Simulation summary

Formula & System & Theory & Remark & Local magnetic moment on the Mo atom in charge state +2, within its PAW sphere [μ_B] & Local magnetic moment on the Mo atom in charge state +1, within its PAW sphere [μ_B] \\
\hline
hawleyite (CdS) & Mo$_{i}$ & r²SCAN & the spin is unsure; a lower state may be missing & 3.12 & 3.50 \\